Calculations on CaMnSi [P4/nmm] with DFT (r2SCAN) yield a modulus of rigidity of 45 GPa and an elastic modulus (E) of 108 GPa.

Calculations on EuMoO3 [Pm-3m] with DFT (PBE) yield a modulus of rigidity of 65 GPa and an elastic modulus (E) of 174 GPa.